Relaxed structures from a DFT study of Cu on In's site at the In core of the 30° Shockley partial in InP (F-43m)

They can include metastable forms and reference structures, such as a clean host or a free molecule. Learned potentials proposed many of the starting structures, and made any amorphous part.

The defect in the perfect supercell (CuIn287P288, charge -2), relaxed in r2SCAN:
576
Lattice="21.7031 -20.4618 0 21.7031 20.4618 0 0 0 16.707" pbc="T T T"
P 21.703 -17.908 -0.001
In 24.113 -17.052 -0.001
P 16.882 -14.498 0
P 24.118 -14.494 0
In 19.293 -13.644 -0.001
P 12.058 -11.085 0
P 19.294 -11.084 0
P 26.534 -11.08 -0.001
In 14.47 -10.232 0
In 21.708 -10.231 0
P 14.47 -7.673 0
P 21.708 -7.673 0
In 9.644 -6.82 0
In 16.883 -6.82 0
In 24.126 -6.822 -0.001
P 9.646 -4.262 0
P 16.883 -4.262 0
P 24.122 -4.263 0
In 4.817 -3.41 0
In 12.058 -3.406 0
In 19.296 -3.408 0
P 4.823 -0.852 0
P 19.294 -0.851 0
P 26.532 -0.856 0
P 12.059 -0.85 0
In 7.233 0.005 0
In 14.47 0.008 0
In 21.708 0.001 0
P 7.238 2.562 -0.001
P 14.469 2.563 -0.001
P 21.704 2.559 -0.001
P 28.941 2.553 0
P 36.172 2.55 -0.001
In 9.649 3.425 -0.001
In 16.879 3.425 -0.001
In 24.117 3.41 0
In 31.355 3.402 -0.001
P 24.114 5.969 0
P 31.35 5.964 0
In 19.285 6.834 -0.001
In 26.525 6.82 0
In 33.761 6.816 0
P 26.525 9.378 -0.001
In 21.689 10.235 -0.001
In 28.935 10.23 0
P 28.937 12.789 0
In 24.101 13.64 -0.001
P 24.111 16.199 -0.001
In 21.692 20.455 -0.001
In 35.014 -6.853 1.988
In 20.495 -17.056 2.087
P 20.5 -14.496 2.088
P 27.737 -14.49 2.087
In 15.675 -13.646 2.088
In 22.912 -13.641 2.087
P 15.676 -11.085 2.088
P 22.914 -11.083 2.088
P 30.152 -11.075 2.084
In 10.851 -10.232 2.088
In 18.088 -10.232 2.088
In 25.33 -10.228 2.086
In 32.572 -10.21 2.069
P 10.852 -7.673 2.088
P 18.089 -7.673 2.088
P 25.334 -7.671 2.087
P 32.569 -7.661 2.069
In 13.264 -6.819 2.088
In 20.503 -6.821 2.088
In 27.759 -6.825 2.074
P 6.028 -4.262 2.088
P 13.264 -4.261 2.088
P 20.501 -4.262 2.088
P 27.744 -4.265 2.087
P 34.96 -4.279 2.069
In 8.438 -3.408 2.088
In 15.677 -3.407 2.088
In 22.917 -3.412 2.087
In 30.17 -3.428 2.068
In 37.364 -3.433 2.069
P 1.204 -0.855 2.087
P 8.441 -0.85 2.088
P 22.913 -0.853 2.088
P 30.15 -0.862 2.087
P 37.374 -0.863 2.083
P 15.676 -0.85 2.088
In 3.613 0 2.088
In 10.852 0.008 2.088
In 18.088 0.006 2.088
In 25.329 -0.004 2.087
In 32.568 -0.023 2.074
In 39.779 -0.012 2.084
P 32.557 2.546 2.087
P 3.619 2.558 2.088
P 10.854 2.563 2.087
P 18.086 2.562 2.087
P 25.322 2.556 2.088
P 39.789 2.552 2.087
In 6.03 3.416 2.087
In 13.265 3.426 2.087
In 20.498 3.416 2.088
In 27.736 3.406 2.087
In 34.967 3.401 2.086
P 13.263 5.978 2.083
P 20.495 5.971 2.087
P 27.732 5.966 2.088
P 34.967 5.964 2.088
In 8.448 6.835 2.084
In 22.905 6.824 2.088
In 30.144 6.817 2.088
In 15.67 6.85 2.081
P 15.661 9.399 2.068
P 22.906 9.381 2.087
P 30.143 9.377 2.088
In 18.069 10.244 2.087
In 25.315 10.231 2.088
P 18.063 12.796 2.068
P 25.317 12.79 2.087
In 20.469 13.637 2.081
In 27.726 13.641 2.088
P 20.489 16.197 2.083
In 22.896 17.047 2.087
P 21.704 -17.906 4.176
In 24.114 -17.051 4.176
P 16.881 -14.497 4.176
P 24.118 -14.493 4.176
In 19.293 -13.644 4.176
In 26.532 -13.636 4.175
P 12.058 -11.085 4.177
P 19.295 -11.084 4.177
P 26.533 -11.08 4.176
In 14.47 -10.232 4.177
In 21.708 -10.231 4.176
In 28.951 -10.225 4.171
P 14.47 -7.673 4.177
P 21.71 -7.672 4.176
P 28.949 -7.67 4.174
In 9.644 -6.82 4.177
In 16.883 -6.82 4.177
In 24.128 -6.822 4.174
In 31.375 -6.828 4.156
P 9.646 -4.261 4.177
P 16.883 -4.262 4.177
P 24.122 -4.263 4.176
P 31.355 -4.266 4.174
P 38.576 -4.268 4.171
In 4.817 -3.41 4.176
In 12.057 -3.406 4.177
In 19.296 -3.408 4.177
In 26.541 -3.416 4.173
In 33.776 -3.432 4.156
P 4.823 -0.852 4.176
P 19.294 -0.85 4.177
P 26.531 -0.855 4.176
P 33.762 -0.864 4.174
P 40.992 -0.857 4.175
P 12.059 -0.85 4.176
In 7.233 0.004 4.176
In 14.47 0.008 4.176
In 21.708 0.001 4.176
In 28.949 -0.01 4.173
In 36.172 -0.014 4.171
P 7.237 2.561 4.176
P 14.469 2.563 4.176
P 21.704 2.559 4.176
P 28.94 2.553 4.176
P 36.172 2.551 4.176
In 9.649 3.421 4.176
In 16.88 3.423 4.175
In 24.117 3.41 4.176
In 31.355 3.4 4.174
In 38.582 3.403 4.175
P 9.65 5.974 4.175
P 16.876 5.977 4.171
P 24.114 5.969 4.176
P 31.35 5.963 4.176
In 12.063 6.838 4.173
In 19.287 6.828 4.176
In 26.526 6.819 4.177
In 33.761 6.816 4.176
P 12.06 9.388 4.171
P 19.287 9.382 4.174
P 26.525 9.378 4.176
In 14.476 10.246 4.168
In 21.695 10.234 4.176
In 28.935 10.23 4.177
P 14.457 12.798 4.156
P 21.695 12.791 4.171
P 28.936 12.789 4.177
In 16.869 13.63 4.168
In 24.103 13.64 4.175
P 24.111 16.199 4.176
In 19.279 17.042 4.173
In 21.696 20.457 4.176
In 20.495 -17.056 6.265
P 20.5 -14.495 6.265
P 27.736 -14.49 6.265
In 15.675 -13.646 6.265
In 22.912 -13.641 6.265
P 15.676 -11.085 6.265
P 22.914 -11.082 6.265
P 30.15 -11.078 6.265
In 10.851 -10.232 6.265
In 18.089 -10.232 6.265
In 25.33 -10.229 6.265
P 10.852 -7.673 6.265
P 18.09 -7.673 6.265
P 25.329 -7.671 6.265
P 32.558 -7.668 6.265
In 13.264 -6.82 6.265
In 20.505 -6.82 6.265
In 27.75 -6.824 6.265
In 34.978 -6.828 6.265
P 6.027 -4.262 6.265
P 13.264 -4.261 6.265
P 20.502 -4.262 6.265
P 27.739 -4.264 6.265
P 34.963 -4.266 6.265
In 8.438 -3.408 6.265
In 15.677 -3.406 6.265
In 22.918 -3.412 6.265
In 30.16 -3.421 6.265
In 37.375 -3.425 6.265
P 1.204 -0.854 6.265
P 8.441 -0.851 6.265
P 22.913 -0.853 6.265
P 30.147 -0.858 6.265
P 37.375 -0.859 6.265
P 15.676 -0.849 6.265
In 3.614 0 6.265
In 10.852 0.007 6.265
In 18.088 0.007 6.265
In 25.328 -0.004 6.265
In 32.564 -0.015 6.265
In 39.784 -0.01 6.265
P 3.619 2.558 6.265
P 10.853 2.562 6.265
P 18.085 2.563 6.265
P 25.322 2.556 6.265
P 32.556 2.55 6.265
P 39.789 2.553 6.265
In 6.031 3.416 6.265
In 13.265 3.422 6.265
In 20.498 3.415 6.265
In 27.737 3.405 6.265
In 34.968 3.401 6.265
P 13.264 5.975 6.265
P 20.495 5.971 6.265
P 27.732 5.966 6.265
P 34.967 5.964 6.265
In 8.448 6.831 6.265
In 15.676 6.833 6.265
In 22.906 6.824 6.265
In 30.145 6.816 6.265
P 15.671 9.385 6.265
P 22.906 9.381 6.265
P 30.143 9.376 6.265
In 10.865 10.24 6.265
In 18.081 10.236 6.265
In 25.315 10.232 6.265
P 18.08 12.791 6.265
P 25.316 12.79 6.265
In 20.487 13.638 6.265
In 27.726 13.641 6.265
P 20.493 16.198 6.265
In 22.9 17.048 6.265
P 21.704 -17.906 8.354
In 24.114 -17.051 8.354
P 16.881 -14.497 8.354
P 24.118 -14.493 8.354
In 19.293 -13.644 8.354
In 26.532 -13.636 8.355
P 12.058 -11.085 8.353
P 19.295 -11.084 8.353
P 26.533 -11.08 8.354
In 14.47 -10.232 8.354
In 21.708 -10.231 8.354
In 28.951 -10.225 8.359
P 14.47 -7.673 8.353
P 21.71 -7.672 8.354
P 28.949 -7.67 8.356
In 9.644 -6.82 8.353
In 16.883 -6.82 8.353
In 24.128 -6.822 8.356
In 31.375 -6.828 8.374
P 9.646 -4.261 8.353
P 16.883 -4.262 8.353
P 24.122 -4.263 8.354
P 31.355 -4.266 8.356
P 38.576 -4.268 8.359
In 4.817 -3.41 8.354
In 12.057 -3.406 8.354
In 19.296 -3.408 8.353
In 26.541 -3.416 8.357
In 33.776 -3.432 8.374
P 4.823 -0.852 8.354
P 19.294 -0.85 8.353
P 26.531 -0.855 8.354
P 33.762 -0.864 8.356
P 40.992 -0.857 8.355
P 12.059 -0.85 8.354
In 7.233 0.004 8.354
In 14.47 0.008 8.354
In 21.708 0.001 8.354
In 28.949 -0.01 8.357
In 36.172 -0.014 8.359
P 7.237 2.561 8.354
P 14.469 2.563 8.355
P 21.704 2.559 8.354
P 28.94 2.553 8.354
P 36.172 2.551 8.354
In 9.649 3.421 8.354
In 16.88 3.423 8.355
In 24.117 3.41 8.354
In 31.355 3.4 8.356
In 38.582 3.403 8.355
P 9.65 5.974 8.355
P 16.876 5.977 8.359
P 24.114 5.968 8.354
P 31.35 5.963 8.354
In 12.063 6.838 8.357
In 19.287 6.828 8.354
In 26.525 6.819 8.353
In 33.761 6.816 8.354
P 12.06 9.388 8.359
P 19.288 9.382 8.356
P 26.525 9.378 8.354
In 14.476 10.246 8.362
In 21.695 10.234 8.354
In 28.935 10.23 8.353
P 14.457 12.798 8.374
P 21.695 12.791 8.358
P 28.936 12.789 8.353
In 16.869 13.63 8.362
In 24.103 13.64 8.355
P 24.111 16.199 8.354
In 19.279 17.042 8.357
In 21.696 20.457 8.354
In 20.495 -17.056 10.443
P 20.5 -14.496 10.442
P 27.737 -14.49 10.443
In 15.675 -13.646 10.442
In 22.912 -13.641 10.443
P 15.676 -11.085 10.442
P 22.914 -11.083 10.442
P 30.152 -11.075 10.447
In 10.851 -10.232 10.442
In 18.088 -10.232 10.442
In 25.33 -10.228 10.444
P 10.852 -7.673 10.442
P 18.089 -7.673 10.442
P 25.334 -7.671 10.444
In 13.264 -6.819 10.442
In 20.503 -6.821 10.442
P 6.028 -4.262 10.442
P 13.264 -4.261 10.442
P 20.501 -4.262 10.442
P 27.744 -4.265 10.444
In 8.438 -3.407 10.442
In 15.677 -3.407 10.442
In 22.917 -3.412 10.443
P 1.204 -0.855 10.443
P 8.441 -0.85 10.442
P 22.913 -0.853 10.442
P 30.15 -0.862 10.444
P 37.374 -0.863 10.447
P 15.676 -0.85 10.442
In 3.613 0 10.442
In 10.852 0.008 10.442
In 18.088 0.006 10.442
In 25.329 -0.004 10.443
In 39.779 -0.012 10.446
P 32.557 2.546 10.443
P 3.619 2.558 10.442
P 10.854 2.563 10.443
P 18.086 2.562 10.443
P 25.322 2.556 10.442
P 39.789 2.552 10.443
In 6.03 3.416 10.443
In 13.265 3.426 10.444
In 20.497 3.416 10.442
In 27.736 3.406 10.443
In 34.967 3.401 10.444
P 13.263 5.978 10.447
P 20.495 5.971 10.443
P 27.732 5.966 10.442
P 34.967 5.964 10.442
In 8.448 6.835 10.446
In 22.905 6.824 10.442
In 30.144 6.817 10.442
In 15.671 6.85 10.449
P 22.906 9.381 10.443
P 30.143 9.377 10.442
In 18.07 10.244 10.443
In 25.315 10.231 10.442
P 25.317 12.79 10.443
In 20.469 13.637 10.448
In 27.726 13.641 10.442
P 20.489 16.197 10.447
In 22.896 17.047 10.443
In 32.572 -10.21 10.461
P 32.569 -7.661 10.461
In 35.014 -6.853 10.542
In 27.759 -6.825 10.456
P 34.96 -4.279 10.461
In 30.17 -3.428 10.462
In 37.364 -3.433 10.461
In 32.568 -0.023 10.456
P 15.661 9.399 10.462
P 18.063 12.796 10.462
P 21.703 -17.908 12.531
In 24.113 -17.052 12.531
P 16.882 -14.498 12.53
P 24.118 -14.494 12.531
In 19.293 -13.644 12.531
In 26.532 -13.636 12.532
P 12.058 -11.085 12.53
P 19.294 -11.084 12.53
P 26.534 -11.08 12.531
In 14.47 -10.232 12.53
In 21.708 -10.231 12.53
In 28.952 -10.219 12.541
P 14.47 -7.673 12.53
P 21.708 -7.673 12.53
P 28.97 -7.666 12.537
In 9.644 -6.82 12.53
In 16.883 -6.82 12.53
In 24.126 -6.822 12.531
P 9.646 -4.262 12.53
P 16.883 -4.262 12.53
P 24.122 -4.263 12.53
P 31.373 -4.279 12.535
P 38.567 -4.279 12.545
In 4.817 -3.41 12.53
In 12.058 -3.406 12.53
In 19.296 -3.408 12.53
In 26.542 -3.418 12.534
P 4.823 -0.852 12.53
P 19.294 -0.851 12.53
P 26.532 -0.856 12.531
P 33.765 -0.884 12.537
P 40.99 -0.862 12.532
P 12.059 -0.85 12.53
In 7.233 0.005 12.53
In 14.47 0.008 12.53
In 21.708 0.001 12.531
In 28.951 -0.011 12.534
In 36.166 -0.017 12.541
P 7.238 2.562 12.531
P 14.469 2.563 12.531
P 21.704 2.559 12.531
P 28.941 2.553 12.53
P 36.172 2.55 12.531
In 9.649 3.425 12.531
In 16.879 3.425 12.531
In 24.117 3.411 12.531
In 31.355 3.402 12.531
In 38.581 3.402 12.532
P 9.653 5.977 12.532
P 16.876 5.977 12.534
P 24.114 5.969 12.53
P 31.35 5.964 12.53
In 19.285 6.834 12.531
In 26.525 6.82 12.53
In 33.761 6.816 12.53
In 12.063 6.86 12.535
P 12.068 9.401 12.546
P 19.283 9.386 12.533
P 26.525 9.378 12.53
In 21.689 10.235 12.531
In 28.935 10.23 12.53
In 14.461 10.352 12.544
P 21.694 12.792 12.533
P 28.937 12.789 12.53
In 16.765 13.61 12.544
In 24.101 13.64 12.531
P 24.111 16.199 12.531
In 19.258 17.035 12.535
In 21.692 20.455 12.531
In 31.425 -6.852 12.619
In 33.816 -3.47 12.619
P 14.352 12.872 12.729
In 20.492 -17.058 14.618
P 20.499 -14.497 14.619
P 27.742 -14.487 14.619
In 15.675 -13.645 14.619
In 22.911 -13.642 14.619
P 15.676 -11.085 14.619
P 22.913 -11.084 14.619
P 30.171 -11.064 14.619
In 10.851 -10.232 14.618
In 18.089 -10.232 14.619
In 25.329 -10.229 14.619
In 32.576 -10.111 14.619
P 10.852 -7.673 14.619
P 18.089 -7.673 14.619
P 25.329 -7.672 14.619
P 32.788 -7.591 14.619
In 13.264 -6.819 14.619
In 20.504 -6.821 14.619
In 27.754 -6.83 14.619
Cu 34.966 -6.821 14.618
P 34.967 -4.509 14.619
P 6.028 -4.262 14.618
P 13.264 -4.261 14.619
P 20.501 -4.262 14.619
P 27.745 -4.267 14.619
In 37.273 -3.469 14.618
In 8.438 -3.407 14.618
In 15.677 -3.407 14.619
In 22.918 -3.412 14.619
In 30.174 -3.431 14.619
P 1.204 -0.854 14.618
P 8.441 -0.85 14.619
P 22.913 -0.853 14.619
P 30.152 -0.862 14.619
P 37.369 -0.884 14.618
P 15.676 -0.85 14.619
In 3.613 0.001 14.618
In 10.852 0.008 14.619
In 18.088 0.006 14.619
In 25.329 -0.004 14.619
In 32.571 -0.017 14.619
In 39.768 -0.021 14.618
P 39.787 2.547 14.619
P 3.62 2.559 14.619
P 10.854 2.563 14.619
P 18.085 2.562 14.619
P 25.323 2.556 14.619
P 32.557 2.55 14.619
In 6.032 3.419 14.619
In 13.265 3.428 14.619
In 20.497 3.417 14.619
In 27.737 3.406 14.619
In 34.967 3.402 14.618
P 13.264 5.978 14.619
P 20.494 5.972 14.619
P 27.732 5.966 14.619
P 34.967 5.965 14.619
In 8.453 6.849 14.619
In 22.904 6.824 14.618
In 30.145 6.817 14.618
In 15.669 6.859 14.618
P 15.656 9.401 14.618
P 22.904 9.381 14.618
P 30.143 9.377 14.619
In 25.313 10.231 14.618
In 18.059 10.251 14.618
P 18.059 12.8 14.618
P 25.317 12.79 14.618
In 20.46 13.636 14.618
In 27.726 13.641 14.618
P 20.49 16.196 14.618
In 22.894 17.047 14.618
P 14.352 12.872 16.508
In 31.424 -6.852 16.618
In 33.816 -3.47 16.618
In 26.532 -13.636 16.705
In 28.952 -10.219 16.696
P 28.97 -7.666 16.701
P 31.373 -4.279 16.702
P 38.566 -4.279 16.692
In 26.542 -3.418 16.704
P 33.765 -0.884 16.701
P 40.99 -0.862 16.705
In 28.951 -0.011 16.704
In 36.166 -0.017 16.696
In 38.581 3.402 16.705
P 9.653 5.977 16.705
P 16.876 5.977 16.704
In 12.063 6.86 16.702
P 12.068 9.401 16.692
P 19.283 9.386 16.705
In 14.461 10.352 16.693
P 21.694 12.791 16.704
In 16.765 13.61 16.693
In 19.258 17.035 16.702
